r²SCAN+rVV10 predicts that Ba6Sb2AsI3 [C2/m] has a quadrupole coupling size (As) of 22.9 MHz and a highest NQR line (As) of 11.4 MHz.
r²SCAN + spin-orbit coupling gives SnBeCu₂S₄ [No. 121] a valence spin splitting of 0.00 meV, a valence spin splitting coefficient α of 0.06 eV Å, a conduction spin splitting of 2 meV and a conduction spin splitting coefficient α of 0.27 eV Å.
r²SCAN+U gives NiZnSrF₆ [No. 163] an elastic constant (C11) of 119 GPa, an elastic constant (C12) of 66.6 GPa, an elastic constant (C13) of 60.5 GPa, an elastic constant (C33) of 88.9 GPa, an elastic constant (C44) of 39.5 GPa and an elastic constant (C15) of 13.1 GPa.
DFT-r2SCAN predicts that SnGaHf₄N₂ [No. 187] has a states at Fermi level with spin-orbit coupling of 0.36 per eV per atom.
DFT-r2SCAN gives Ni₅SrSi₂ [No. 71] a field gradient Vzz (Sr) of -1.28 ×10²¹ V/m², a field gradient's asymmetry (Sr) of 0.77, a quadrupole coupling size (Sr) of 9.43 MHz, a highest NQR line (Sr) of 1.49 MHz, a field gradient Vzz (Si) of 1.55 ×10²¹ V/m² and a field gradient's asymmetry (Si) of 0.24.
r²SCAN+rVV10 gives K3SbSe3 [P213] a mean Bader charge (K) of 0.80 e, a mean Bader charge (Sb) of 0.81 e and a mean Bader charge (Se) of -1.07 e.
DFT-r2SCAN gives Al₄Au₃IrY₂ [No. 115] a volume of 19 Å³/atom.
r²SCAN+rVV10 gives Hg₃Rb₂Se₄ [No. 72] a mean Bader charge (Rb) of 0.82 e, a mean Bader charge (Hg) of 0.37 e and a mean Bader charge (Se) of -0.68 e.